Simulation summary

When Tl2Y2S3O (Pm) (lattice parameters set to K2Y2S3O values) is calculated with r2SCAN, the ⟨dNN⟩ is 2.621 Å and the average distance from the Tl site to its first coordination shell is 3.070 Å.